Calculated properties

With rev-vdW-DF2, we obtain for solid C9H27Ge3P (SMILES [CH3][Ge]([CH3])([CH3])[P]([Ge]([CH3])([CH3])[CH3])[Ge]([CH3])([CH3])[CH3]) (molecular crystal, space group P21/c, 4 formula units per primitive cell, hypothetical packing copied from the Si analogue) a lowest optical phonon frequency at Γ of 16 1/cm.
With rev-vdW-DF2, we obtain for solid Ga(CH2SiMe3)3 (CH2SiMe3 has SMILES C[Si](C)(C)[CH2-]) (P-1 molecular solid, 2 f.u. in each primitive cell, hypothetical packing borrowed from the analogous indium compound) a lowest optical phonon frequency at Γ of 36 1/cm.